Computed values

With r²SCAN, we obtain for La2MgCu4Ga3 (P-4m2, no. 115) a mean Bader basin volume (La) of 22.6 Å³, a mean Bader basin volume (Mg) of 7.1 Å³, a mean Bader basin volume (Cu) of 19.3 Å³ and a mean Bader basin volume (Ga) of 19.7 Å³.
Calculations on BaPt2Ge2 (Cmcm, no. 63) with r²SCAN yield a mean Bader basin volume (Ba) of 27.5 Å³, a mean Bader basin volume (Pt) of 23.6 Å³ and a mean Bader basin volume (Ge) of 20.5 Å³.
Calculations on CeSi (cerium monosilicide) (Pnma, no. 62) with r²SCAN yield a mean Bader basin volume (Ce) of 24.0 Å³ and a mean Bader basin volume (Si) of 24.9 Å³.
With r²SCAN+rVV10, we obtain for Ba8Pd3P (R-3m) a mean Bader basin volume (Ba) of 47.7 Å³, a mean Bader basin volume (Pd) of 44.2 Å³ and a mean Bader basin volume (P) of 42.3 Å³.